DFT results

formula & space group & system & measured & method & remark & result \\
\hline
PtSnS$_{2}$Se$_{2}$ & P2/m & atomically thin sheet, 1L & - & r2SCAN+D3(BJ) & - & hole mass (harmonic mean over directions) 0.518 m_e \\
TaAs$_{2}$ (100) & C2/m & film 8.1 angstroms in thickness & - & r2SCAN meta-GGA & - & work function 4.78 eV \\
Sn$_{2}$NiPd (100) & Pmn2$_{1}$ & film 7.7 angstroms in thickness & - & DFT (PBE) & - & density of states within about 0.2 eV of the Fermi level 0.498 states/eV per atom \\
Zn$_{7}$MgO$_{8}$ & P3m1 & N atom occupying an O lattice site (N$_{\mathrm{O}}$) (site 8 of 8), x_N = 4.17% & - & DFT (PBEsol) & - & lattice constant a 3.244 Å; lattice constant c 20.84 Å; mean distance from the doped site to its 4 nearest neighbours 1.958 Å; change in volume per atom 0.079 % \\
Sn$_{4}$Ni$_{3}$ & C2/m & - & - & DFT-LDA & - & density of states within about 0.2 eV of the Fermi level 0.424 states/eV per atom \\
vacancy-ordered double perovskite WRb$_{2}$Cl$_{6}$ & Fm-3m & - & - & r2SCAN meta-GGA & - & density of states within about 0.4 eV of the Fermi level 0.835 states/eV per atom \\
Sc3NTe3 & P-62m & Si substituting for N, 1 in 4 & - & PET-OMat-S (machine-learned potential) & - & substitution energy 3.47 eV \\
α-SnO & - & In atom occupying a Sn lattice site (In$_{\mathrm{Sn}}$), 1 out of 16 & - & DFT-LDA & doubtful: it includes the strain energy of another functional's geometry & substitution energy 0.15 eV \\
SnSb$_{2}$Te$_{4}$ & R-3m & atomically thin sheet, 2L & - & rVV10 & - & electron affinity 4.45 eV \\
Co$_{5}$Ge$_{2}$Si$_{3}$ & P4/mmm & - & - & MACE-MPA-0 (machine-learned potential) & - & shear modulus (Hill average) 34.31 GPa; Young's modulus (Hill average) 97.20 GPa; elastic constant C11 264.4 GPa; elastic constant C12 185.2 GPa; elastic constant C13 165.4 GPa; elastic constant C33 211.8 GPa \\
MoW$_{2}$S$_{3}$Se$_{3}$ & Cm & atomically thin sheet, 2L & - & HSE06@PBE & doubtful & ionization energy 4.99 eV \\
ScYN$_{2}$ & P4/nmm & - & - & r2SCAN meta-GGA & - & calculated band gap 0.46 eV \\
MgO & Fm-3m & - & band gap = 7.83 eV & GW (G₀W₀@PBE) & - & calculated band gap 7.30 eV \\
SrCaF$_{4}$ (11-20) & R-3m & film 4.0 angstroms in thickness & - & HSE06@PBE & - & electron affinity 1.03 eV \\
Sn$_{2}$SiGe$_{3}$ (010) & Cm & d$_{slab}$ = 4.2 Å, hydrogen termination & - & DFT (PBEsol) & - & electron affinity 3.20 eV \\
TiO$_{2}$ (10-11) & P3$_{2}$21 & film 3.9 angstroms in thickness & TiO2 (phase not stated): ionisation energy = 7.3 eV & DFT-LDA & - & ionization energy 8.32 eV \\
WMo3S4Te4 & P3m1 & - & - & rVV10 & - & lattice constant a 3.402 Å; lattice constant c 26.63 Å \\
YTlS$_{2}$ & R-3m & - & a = 4.04, c = 22.47 Å (alpha-NaFeO2 type) & r2SCAN meta-GGA & - & lattice constant a 4.018 Å; lattice constant c 22.50 Å \\
Ta2W3Mo & Cmm2 & (010) surface, 9.1 Å film & - & EAM (force field) & - & surface energy 2.28 J/m2 \\
GeSiO$_{4}$ & P2$_{1}$ & - & - & optB86b-vdW & - & calculated band gap 4.34 eV \\
TaZrB$_{4}$ & P6/mmm & W atom occupying a Zr lattice site (W$_{\mathrm{Zr}}$), 1 out of 4 & - & DFT (PBEsol) & - & substitution energy 2.99 eV \\
InSbSe$_{3}$ & R3m & atomically thin sheet, 1L & bulk InSbSe3 (α, orthorhombic): band gap = 1.1 eV & HSE06 hybrid DFT & - & calculated band gap 1.23 eV \\
MgGeO3 & C2/m & - & MgGeO3 (phase not stated): formation enthalpy = -1208.3 kJ/mol, or -2.5046 eV/atom (298 K) & DFT (PBEsol) & - & energy of formation -2.16 eV/atom \\
PbSrCl$_{4}$ & - & (11-20)-oriented slab, t$_{film}$ ≈ 8 Å, surface ∥ parent {110}_cubic, outermost Pb → Ge & - & PBE0@PBE & - & calculated band gap 5.30 eV \\
Si2GeSn & R3m & Mg substituting for Sn, 1 in 7 & - & LAK & doubtful & substitution energy 1.55 eV \\
In$_{4}$CdMgO$_{8}$ & F-43m & - & - & DFT (PBE) & - & mean electron mass 0.20 m_e \\
Hf$_{6}$CN$_{3}$ & Pm & Zr atom occupying a Hf lattice site (Zr$_{\mathrm{Hf}}$) (site 1 of 6), x_Zr = 16.7% & - & r2SCAN+rVV10 & - & density of states within about 0.4 eV of the Fermi level 0.393 states/eV per atom \\
PtK$_{4}$GeF$_{12}$ & P-3m1 & neutral H at an interstitial site (H$_{\mathrm{i}}$), vs. pure elements, 36 atoms/cell & - & PW91 & doubtful: it includes the strain energy of another functional's geometry & defect formation energy 0.40 eV \\
AlGaSc$_{2}$O$_{6}$ & Cm & - & - & r2SCAN meta-GGA & - & lattice constant a 11.80 Å; lattice constant b 3.055 Å; lattice constant c 6.359 Å; β of the conventional cell 106.9 ° \\
Mo$_{2}$TiHfC$_{4}$ & C2/m & - & - & DFT (PBE) & - & bulk modulus 282 GPa \\
alpha-BiLi (110) & - & film 9.4 angstroms in thickness & - & AM05 & doubtful & surface energy 0.50 J/m2 \\
AlGaAs$_{2}$ (11-20) & P3m1 & film 8.0 angstroms in thickness & - & r2SCAN meta-GGA & - & mean distance to the nearest neighbour 2.420 Å; distance between the film's outermost nuclei 6.429 Å; shortest distance between two atoms 2.398 Å \\